First-principles data

| Compound | System | Theory | Remark | Result |
|---|---|---|---|---|
| Ti in place of one Mo atom 4.6 Å below the Mo/Si-terminated tetragonal MoSi2(110) surface | - | rev-vdW-DF2 | - | z(Ti) − z(top atoms of clean surface) -4.54 Å; Ti displacement from the ideal lattice site 0.02 Å; closest titanium–silicon contact distance 2.62 Å; atoms-in-molecules (AIM) charge of titanium 1.08 e; largest atomic displacement in the host lattice 0.03 Å |
| one titanium atom incorporated on the zirconium sublattice of ZrSi2 at 4.3 Å below the silicon-terminated (021) face | axis convention c < a < b | rev-vdW-DF2 | - | z(Ti) − z(top atoms of clean surface) -4.36 Å; Ti displacement from the ideal lattice site 0.05 Å; closest titanium–silicon contact distance 2.65 Å; atoms-in-molecules (AIM) charge of titanium 1.17 e; largest atomic displacement in the host lattice 0.11 Å |
| Ti in place of one Ni atom 1.4 Å below the Al-terminated NiAl(100) surface | - | rev-vdW-DF2 | metastable, as a structure with a displaced host atom lies lower | z(Ti) − z(top atoms of clean surface) -1.06 Å; Ti displacement from the ideal lattice site 0.30 Å; closest titanium–aluminum contact distance 2.59 Å; closest titanium–nickel contact distance 2.66 Å; atoms-in-molecules (AIM) charge of titanium 0.79 e; largest atomic displacement in the host lattice 0.37 Å |
| N-terminated ε-TaN(10-11) with one Ta atom 0.6 Å below the surface replaced by Ti | - | rev-vdW-DF2 | - | z(Ti) − z(top atoms of clean surface) -0.60 Å; Ti displacement from the ideal lattice site 0.06 Å; closest titanium–nitrogen contact distance 1.95 Å; closest titanium–tantalum contact distance 2.79 Å; atoms-in-molecules (AIM) charge of titanium 1.54 e; largest atomic displacement in the host lattice 0.06 Å |
| Ti_Si antisite 3.4 Å below the Si/Ti-terminated TiSi(210) surface | b < c < a setting | rev-vdW-DF2 | - | z(Ti) − z(top atoms of clean surface) -3.50 Å; Ti displacement from the ideal lattice site 0.41 Å; distance from the Ti atom to its nearest Ti neighbor 2.49 Å; closest titanium–silicon contact distance 2.50 Å; atoms-in-molecules (AIM) charge of titanium 0.28 e; largest atomic displacement in the host lattice 0.29 Å |
| Ti in place of one Mo atom in the top plane of the Mo(111) surface | - | rev-vdW-DF2 | - | z(Ti) − z(top atoms of clean surface) 0.10 Å; Ti displacement from the ideal lattice site 0.10 Å; closest titanium–molybdenum contact distance 2.55 Å; atoms-in-molecules (AIM) charge of titanium 0.83 e; largest atomic displacement in the host lattice 0.04 Å |